Calculated properties

SiGe [P-4m2], +1% uniaxial strain along [100] by HSE12s -> computed band gap 0.85 eV [observed: Si0.5Ge0.5 (alloy, amorphous): optical gap = 1.43 eV (film, hydrogenated a-Si,Ge:H, about 50 at.% Ge, magnetron sputtered, Tauc plot)]
sinoite (disilicon dinitride oxide), -1.5% (010) biaxial strain by mBJ -> computed band gap 7.14 eV